1. Sc3TaO (Pm-3m): r2SCAN+D3(BJ) calculated energy band gap 0.0 eV
2. HgCdSeTe (I2₁2₁2₁): optPBE-vdW ΔEf -0.3 eV atom⁻¹